{"formula": "sapphire (Al₂O₃)", "case": "Ge_Al-F_O complex, charge state -1, total spin 1/2, approximate point group C1", "xc": "DD-PBE0 on HSE06 geometries", "remark": "this charge is never the stable one", "summed spin population Σρ(Al) [electrons]": 0.06, "summed spin population Σρ(F) [electrons]": 0.02, "summed spin population Σρ(Ge) [electrons]": 0.56, "summed spin population Σρ(O) [electrons]": 0.36}
{"formula": "C-type Y₂O₃", "case": "Oᵢ-Al_Y complex, +1 charge state, spin-1/2, at the Y site with 6 O neighbors at an average distance of 2.28 Å, near-C1 symmetry", "xc": "DD-PBE0 on HSE06 geometries", "remark": "this charge is never the stable one", "summed spin population Σρ(Al) [electrons]": 0.00, "summed spin population Σρ(O) [electrons]": 1.03, "summed spin population Σρ(Y) [electrons]": -0.03}
{"formula": "AlN", "case": "Na_Al, net charge 0, S = 1 spin state, roughly Cs-symmetric", "xc": "r2SCAN on HSE06 geometries", "summed spin population Σρ(Al) [electrons]": -0.01, "summed spin population Σρ(N) [electrons]": 1.95, "summed spin population Σρ(Na) [electrons]": 0.05}
{"formula": "h-BN", "sg": "P63/mmc", "case": "Al on B's site next to a vacancy of N, at the measured lattice, charge 0, spin 1/2, about C2 symmetry", "xc": "r2SCAN on HSE06 geometries", "summed spin population Σρ(Al) [electrons]": 0.12, "summed spin population Σρ(B) [electrons]": 0.76, "summed spin population Σρ(N) [electrons]": 0.13}